Formula; Space group; Case; Method; Remark; Result
Li2InGaS4; I-4; -; GGA-PBEsol; -; cell volume per atom 21 Å^3/atom
ordered TaW4.5Mo0.5; -; (10-10) slab, ~8 Å thick ({211} of the parent cubic lattice); GGA-PBEsol; -; "lattice parameter a 4.474 Å; b 11.00 Å; average nearest-neighbor distance 2.606 Å; vertical height h between the lowest and highest atoms 6.325 Å"
TaMo; P4/nmm, tetragonal; -; GGA-PBEsol; -; D(E) averaged from about 0.2 eV below to about 0.2 eV above EF 0.647 states/eV per atom
baddeleyite-type TiO2; P21/c; W substituting for Ti, 1 in 8; TM; -; "net μ_spin per cell 2 μB; largest atomic spin magnetic moment 0.884 μB"
infinite-layer SrCuO2; P4/mmm, tetragonal; substitutional silicon impurity at the copper site (Si_Cu), site fraction 1/8; r2SCAN+SOC; doubtful: it includes the strain energy of another functional's geometry; substitution energy E_sub -5.2 eV
InSnI3; C2/m, monoclinic; (110) face, 8.6 Å thin film; HSE; -; "average nearest-neighbor distance 2.973 Å; extent of the slab's atomic coordinates along the surface normal 7.406 Å; minimum nearest-neighbour distance 2.889 Å"
Sn3Si13; Cm; neutral Si vacancy (site 5 of 13), 32-atom cell; r²SCAN; -; "mean outward displacement of first-shell atoms from the defect site -0.617 Å; maximum host-atom displacement 2.476 Å"
PtCu6; I4/mmm, tetragonal; -; HSE; -; D(E) averaged from about 0.2 eV below to about 0.2 eV above EF 0.236 states/eV per atom
Ga2AlNP2; Cm; neutral Ga interstitial, 36-atom cell, from the pure elements; r²SCAN; doubtful: it includes the strain energy of another functional's geometry; E_f 1.6 eV
InGaAl4Sb4As2; Cm, monoclinic; -; PET-OMAD-S (machine-learned potential); -; "VRH shear modulus G 28.36 GPa; VRH Young's modulus 72.20 GPa; maximum zone-centre phonon frequency ω_max of the modelled cell 339.6 1/cm; mixing enthalpy with respect to Cm InGaAl4Sb6 and Cm InGaAl4As6 24.03 meV/atom; Poisson's ratio (Voigt–Reuss–Hill average) 0.273; calculated Vickers hardness (empirical relation) 4.283 GPa"
ScVCr2O6; R3; neutral Sc-on-V antisite, 40-atom cell; r2SCAN+rVV10; -; "net μ_spin per cell 18 μB; largest atomic spin magnetic moment 2.530 μB"
ordered Ga0.25Al0.75P0.25Sb0.75; R3m, rhombohedral; neutral antisite phosphorus on the aluminum sublattice (P_Al) (site 2 of 3), pure-element reservoirs, 32-atom supercell; N12; doubtful: it includes the strain energy of another functional's geometry; E_f 1.4 eV
Pb4Cd2Sn2AsTe7; P1, triclinic; closely spaced dopants; GGA-PBEsol; -; minimum As–As separation 4.141 Å
AlSiO3; P-31m, trigonal; -; HSE; -; "lattice parameter a 4.708 Å; c-axis length 5.590 Å; crystal density 3.190 g/cm^3; average nearest-neighbor distance 1.706 Å; minimum nearest-neighbour distance 1.659 Å"
Ca4Zn4AsP3H4; Cm, monoclinic; -; GGA-PBEsol; -; cell volume per atom 16 Å^3/atom
Y3Pd12Bi; P4/mmm, tetragonal; neutral palladium vacancy (V_Pd) (site 5 of 5), 32-atom supercell; r2SCAN+SOC; -; D(E) averaged from about 0.4 eV below to about 0.4 eV above EF 0.394 states/eV per atom